At the rev-vdW-DF2//r2SCAN+rVV10 level, gaseous GaFI2 (remark: only r2SCAN+rVV10 has a lab check's verdict) shows a dimerisation energy per dimer, negative if bound of -1.31 eV.

At the ωB97M-V//r2SCAN+rVV10 level, gaseous AlI3 (remark: only r2SCAN+rVV10 has a lab check's verdict) shows a dimerisation energy per dimer, negative if bound of -1.14 eV.

According to HSE06-D3(BJ)//r2SCAN+rVV10, gaseous InFBr2 (remark: only r2SCAN+rVV10 has a lab check's verdict) has a dimerisation energy per dimer, negative if bound of -1.93 eV.